HISS gives H-decorated O vacancy near the interface of amorphous Hf0.5Zr0.5O2 on amorphous SiO2 (0.3 Å into the amorphous Hf0.5Zr0.5O2 from interface 1) (remark: one site in one model; includes a wider rearrangement of the stack; its depth differs with its charge; not checked against measurements) an energy released on binding a free H atom, with the Fermi level at the conduction-band minimum of amorphous Hf0.5Zr0.5O2 of 4.08 eV.
PBEsol on HSE06 geometries gives Mg-site Cu (Cu_{Mg}) in periclase (MgO) (charge 0, spin 1/2, about D4h symmetry, nucleus: Cu with 6 O at 2.03 to 2.16 Å, part of the defect and with the most spin) a site spin magnetisation (Voronoi-cell integration) of 0.605 electrons.
binary-encounter-Bethe (BEB) theory on G0W0 levels//ωB97X-D3(BJ) gives gaseous GeHMe2 (name: hydridodimethylgermanium) (remark: not checked against measurements) an electron-impact TICS at 8 eV of 0.0226 Å², an electron-impact TICS at 10 eV of 0.374 Å², an electron-impact TICS at 12 eV of 0.896 Å², an electron-impact TICS at 15 eV of 2.14 Å², an electron-impact TICS at 20 eV of 4.82 Å² and an electron-impact TICS at 30 eV of 8.31 Å².
r2SCAN meta-GGA predicts that Li at an interstitial site (Li_{i}) in Nb4N3 (I4/mmm) (remark: not checked against measurements) has an E_sol(Li) vs. bulk Li of 3.49 eV.
PBEsol on HSE06 geometries predicts that the Al–Si complex (Al_{Si}–Si_{C}) in 4H-SiC (P6_3mc) (4H polytype, charge 0, spin 1/2, on the quasi-cubic site of C and the quasi-cubic site of Si, about C3v symmetry, nucleus: Al with 3 C at 1.93 Å and 1 Si at 2.36 Å, part of the defect, 2.36 Å from the atom with the most spin) (remark: the isotropic part lacks core polarization) has an isotropic hyperfine parameter a for ²⁷Al of 0.08 MHz and a ²⁷Al dipolar hyperfine coupling b (A∥ = a_iso + 2b) of 15.2 MHz.
LAK on r2SCAN geometries gives the metal with the most spin at an O vacancy holding one H (charge 0; with one electron trapped on metals) in non-crystalline In–Ga–Zn oxide with [In]:[Ga]:[Zn] = 4:1:1 (remark: not checked against measurements; a learned potential made the glass; the isotropic part lacks core polarization; such forms are almost never the stable ones; most sites may ionize in a larger cell; some sites aren't minima in HSE06) an isotropic hyperfine coupling constant of ¹¹⁵In, mean over 5 sites where the atom is In of 2934 MHz, a lowest ¹¹⁵In Fermi contact hyperfine coupling over 5 sites where the metal in question is In of 1493 MHz, a ¹¹⁵In isotropic hyperfine constant A_iso (highest of the 5 sites at which that atom is In) of 4881 MHz and a 1σ scatter of the ¹¹⁵In Fermi contact term A_iso across 5 sites where that is In of 1383 MHz.
r2SCAN on HSE06 geometries gives the C–Mg complex (C_{N}–Mg_{B}) in h-BN (at the measured lattice, charge +1, spin 1/2, about Cs symmetry, nucleus: B with 2 N at 1.42 to 1.45 Å and 1 C at 1.49 Å, 2.93 Å from the atom with the most spin, mean of 2 alike) a ¹¹B quadrupolar coupling constant CQ of 3.84 MHz and a site spin magnetisation (Voronoi-cell integration) of 0.000 electrons.
RPBE//r2SCAN+rVV10 predicts that the ligand transfer F* + AlCl3 → Cl* + AlFCl2, which hands Cl to a top Mg atom (originally bonded to 5 F) on MgF2(110) (1.58 nm² cell) (remark: r2SCAN+rVV10 missed its lab check on barriers; no saddle was found; the ligand ends on another atom) has a reaction barrier with respect to the adsorbed reactant of 1.18 eV.
HSE06 hybrid DFT gives W_Mo–H_ad defect pair in a free-standing trigonal-prismatic (2H) MoTe2 monolayer (remark: the same atoms are lower as another defect; not checked against measurements) an association energy (neutral defects, energy released on pairing) of 0.01 eV.
HSE06 hybrid DFT predicts that Ga-site Sr (Sr_{Ga}) in beta-Ga2O3 (charge 0, spin 1/2, on the Ga site with 6 O at a mean 2.00 Å, about C1 symmetry, nucleus: Ga with 4 O at 1.81 to 1.90 Å, 1.9 Å from the atom with the most spin) (remark: a lower, rearranged state exists; the isotropic part lacks core polarization) has an A_iso(⁶⁹Ga) of -61.4 MHz and a b(⁶⁹Ga) (axial hf term, A∥ = a + 2b) of 1.23 MHz.
r2SCAN meta-GGA gives missing O atom with 2 F atoms added, near the boundary of amorphous HfO2 on amorphous InGa3Zn2O8 (6.3 Å into the amorphous InGa3Zn2O8 from interface 1) (remark: one site in one model; a nearby site is lower; a lower state of another sort isn't counted; a lower structure may be missing; not checked against measurements) an EB (bound if positive) relative to 2 separate interstitial F atoms at 5.4 Å in a-InGa3Zn2O8, for EF = E_VBM(a-InGa3Zn2O8) of 3.27 eV.
rev-vdW-DF2 gives RuOF4* → RuF4* + O* on Ru(0001) already carrying 23.6 × 10¹⁴ B adatoms/cm² (1.02 nm² cell) (remark: this method missed its lab check on clean surfaces' barriers; it may split as it lands; the layer has a lower arrangement that the search missed; the surface itself rearranges; the layer rearranges into a higher form than its reference, and a lower one may exist; the search may have missed a lower arrangement of the layer; further bonds break past the saddle) a forward activation barrier from the adsorbed reactant of 0.25 eV.
HSE06 + one-dimensional multiphonon theory gives Ru on Ti's site in rutile TiO2 (P42/mnm) (net spin 2 μB at charge +2 and 3 μB at charge +1) (remark: depends on the cell's size; the host also self-traps holes; such values missed their lab check badly, and real capture can be far faster) a direct multiphonon hole capture cross-section at room temperature, charge state +1 of 1.2e-14 cm², a direct multiphonon hole capture cross-section at 150 K, charge state +1 of 1.6e-14 cm², a direct multiphonon hole capture cross-section at 450 K, charge state +1 of 9.7e-15 cm², a Cp (300 K, direct multiphonon capture, defect charge q = +1 before capture) of 8.5e-08 cm³/s and a thermal activation energy of σp near 300 K, hole capture by the defect in charge state +1 of -0.01 eV.
LAK on r2SCAN geometries predicts that orthorhombic Pmc2₁ MgZnO2 with In at 2.6×10²¹ cm⁻³ on 12.5% of Mg sites (ordered alloy, periodic array of neutral dopants, at the undoped r2SCAN lattice, no spin-orbit coupling) (remark: the same calculation in HSE06 missed its lab check) has an optical m* for n-type carriers of 0.664 m_e and an ωp (unscreened) of 2.35 eV.
optB88-vdW//rev-vdW-DF2 predicts that MoF4* on Si-terminated Mo3Si(110) precovered with 17.7 Si*/nm² (1.35 nm² cell) (remark: the same calculation in rev-vdW-DF2 missed its lab check on clean surfaces; the surface itself rearranges; a bond is so stretched that an adsorbate may be little more than its pieces; the search may have missed a lower arrangement of the layer; the clean surface was searched harder than the layer) has an adsorption energy difference from the bare surface (positive if weaker) of 1.28 eV.
r2SCAN+rVV10 predicts that the reaction GeH3SiH3(g) → GeH2SiH3* + H* (dissociative adsorption) at two bonded surface atoms (bare Ge and bare Ge) on otherwise H-terminated Ge(110) (1.36 nm² cell) (remark: this method missed its lab check on barriers) has an activation energy with respect to the adsorbed reactant of 0.68 eV, a relative energy of the transition state (zero = separated reactants) of 0.23 eV, a reverse barrier height Eb,rev of 2.07 eV and a maximum uphill energy along the reaction pathway, from any state to any later one of 0.68 eV.
RPBE on r2SCAN+rVV10 geometries gives a ferroelectric Pca2_1 HfO2(001) film sandwiched between C-terminated TaC(111) electrodes under short-circuit conditions (8 cation planes thick, rock-salt TaC strained to fit the film, single domain, polarization counted from cubic fluorite) (remark: not checked against measurements; an electrode reconstructed; an interface reacted) an out-of-plane electric field in the film (negative when opposite to the polarization) of 5.0 MV/cm.
r2SCAN meta-GGA gives an O atom (bonded to 3 Ga; 2.61 Å from the defect) at an O vacancy with two H 2.7 and 4.2 Å away (charge +2; as one H on metal and a hydroxyl; the missing O was bonded to 3 Ga; the metals nearest to the vacant site are Ga at 2.0 Å, Ga at 2.1 Å, Ga at 2.4 Å, Ga at 2.8 Å and Ga at 3.4 Å) in amorphous Ga-Zn oxide (Ga:Zn = 5:1) (remark: not checked against measurements; a learned potential made the glass; without the cell's charged background, about 0.2 eV higher per unit of positive charge; with the core hole its sign may differ) an initial-state ΔBE(O 1s) vs. the O mean in the defect-free film of -0.42 eV and an O 1s BE shift (initial state only, same atom, defective minus pristine) of 0.10 eV.
binary-encounter-Bethe (BEB) theory on G0W0 levels//ωB97X-D3(BJ) gives gaseous Hf(NCO)2 (name: bis(isocyanato)hafnium) (remark: not checked against measurements) an electron-impact TICS at 50 eV of 13.3 Å², an electron-impact TICS at 70 eV of 14.2 Å², an electron-impact TICS at 100 eV of 14.1 Å², an electron-impact TICS at 200 eV of 11.5 Å², an electron-impact TICS at 500 eV of 7.00 Å² and an electron-impact TICS at 1000 eV of 4.30 Å².
r2SCAN-D4//ωB97X-D3(BJ) gives the pre-reactive complex for gas-phase ligand exchange between InF3 and SiCl4 to form InClF2 and SiCl3F (singlet) (remark: not checked against measurements) an enthalpy at 298 K with respect to the infinitely separated reactants of -40.9 kJ mol⁻¹.
GGA-PBEsol gives Mo_{i} migration in sinoite (Si2N2O) (path: the lowest for long-range travel along one line, charge +2) (remark: a rival form or path lies close; the supercell may bias an open shell's anisotropy; not checked against measurements) a ΔP_min, lowest principal value of the transition-state elastic dipole tensor less the orientational average of the ground-state one (P > 0 for expansion) of -4.4 eV, a middle principal value of the elastic dipole difference between the transition state and the orientational average of the ground state, positive for expansion of 1.2 eV and a largest principal value of the saddle-point elastic dipole tensor relative to the orientationally averaged ground-state dipole tensor (positive for lattice expansion) of 2.6 eV.
r2SCAN+rVV10 gives the band of the O-H stretch of hydrogen-bonded OH bonded to Si (the lower in wavenumber of 2 such; one mode per cell) at the reacting site after the step O-Hf(C5H5)(NMe2)2* → O-HfH(C5H5)(NMe2)* + MeN=CH2 (earlier: HfCp(NMe2)3 binds at O-H and loses NMe2 as HNMe2) on SiO2(101) (α-cristobalite, 4.9 single silanols/nm²) (1.6 nm² cell) (remark: the product may have lower forms) an average bond length for the stretching mode of 0.975 angstrom, a Cartesian spring constant between the bonded atoms along the internuclear axis of 42.1 eV/Å² and a hydrogen-bond length from H to H of 1.66 Å.
PBEsol ΔSCF on r2SCAN+rVV10 geometries predicts that a surface Al atom (bonded to 3 O, and to C of the adsorbate; 0.3 Å above the adsorbate-free surface's top heavy atom) beside the adsorbed product of the step CCTBA → CO* + C11H10Co2O5* (CCTBA dissociates at its Co-C bond) on pristine α-Al2O3(0001) (coverage 0.73 per nm²) (remark: its lab check passed, but had no case like this; the product may have lower forms) has an Al 2p3/2 chemical shift referenced to the substrate's own Al 2p3/2 line of 0.06 eV.
transition-state theory on r2SCAN+rVV10 predicts that the reaction Ge-Se + HCl → Ge-Cl + H-Se of one molecule with one Ge-Se bond in a-GeSe2 (at one 2.5 Å bond picked for a low transition state, with the attacked Ge bonded to 3 Se, and the leaving Se to 2 Ge at an angle of 93° to the bond) (remark: not checked against measurements; a learned potential made the glass; may be several orders of magnitude too high; no tunnelling or back reaction) has a log10 of the first-order rate constant in s⁻¹ at 25 °C for a molecule adjacent to the bond of 0.8 and a reaction rate per bond at 25 °C in equilibrium with a gas reservoir at 1 bar (log10 of the value in s⁻¹) of 0.6.
RPBE//rev-vdW-DF2 gives the reaction MoH2Cp2* + O* → MoH2(Cp)* + cyclo[CH(O)CHCHCHCH]* on Mo(110) (remark: an adsorbate's ring lies on the surface, and has nearly left its metal) an E_act vs. separately adsorbed reactants of 2.51 eV.
PBEsol at r2SCAN's lattice predicts that Ga on Zr's site next to Si on Zr's site in monoclinic ZrO2 (P21/c) (charge -1, C1 symmetry) has a mean separation of the defect's silicon atom from 4 neighbouring oxygen atoms of 1.672 angstrom.
PBEsol ΔSCF on r2SCAN geometries predicts that Ge-site Ni (Ni_{Ge}) in argutite (GeO2) (charge 0, atom: Ge with 6 O at 1.87 to 1.91 Å, 2.9 Å from the defect) (remark: such values missed their lab check) has a ΔBE(Ge 2p) vs. defect-free bulk of -0.17 eV.
HSE06 hybrid DFT gives C on O's site with added H near the interface of amorphous Al2O3 on amorphous InGaZn4O7 (0.3 Å into the amorphous Al2O3 from interface 1) (remark: one site in one model) a net spin moment, q = +1 of 0.00 Bohr magnetons.
r2SCAN on r2SCAN+rVV10 geometries gives a freestanding (001)-oriented film of SnO2 in the α-PbO2 structure (Pbcn, 2 cation layers thick) (indexed on a 4.7 × 5.7 × 5.2 Å cell, bare) (remark: not checked against measurements) a parent-crystal energy referenced to the bulk P42/mnm rutile phase of 50.4 meV per cation.
r2SCAN meta-GGA predicts that an O atom (bonded to 2 In and 2 Ga; 2.52 Å from the defect) at an O vacancy holding one H (charge +1; as H on metal; the missing O was bonded to 3 In and 1 Ga; nearest metals In at 2.1 Å, Ga at 2.2 Å, In at 2.2 Å, In at 2.5 Å and In at 3.4 Å) in indium gallium oxide (amorphous, 3 In per 1 Ga) (remark: not checked against measurements; a learned potential made the glass; without the cell's charged background, about 0.2 eV higher per unit of positive charge; with the core hole its sign may differ) has an initial-state ΔBE(O 1s) vs. the O mean in the defect-free film of 0.37 eV and an O 1s BE shift (initial state only, same atom, defective minus pristine) of 0.45 eV.
DD-RSH-CAM + a hydrogenic model with r2SCAN's band mass gives Pb-site K (K_{Pb}) in rocksalt PbSe (Fm-3m) (remark: spin-orbit coupling matters here, and is left out; this method missed its lab check) a (0/-) thermodynamic transition level above the valence band edge of 0.00 eV and a (0/-) thermodynamic transition level below the conduction band edge of 0.54 eV.
HSE06 ΔSCF on r2SCAN geometries predicts that amorphous In-Zn oxide (In:Zn = 1:5) (defect-free, quenched sample 6) (remark: such values missed their lab check; a learned potential made the glass) has a change in the average core-level separation Eb(O 1s) − Eb(In 3d) compared with the In2O3 crystal of 0.01 eV and a change in the average core-level separation Eb(O 1s) − Eb(Zn 2p) compared with the ZnO crystal of -0.54 eV.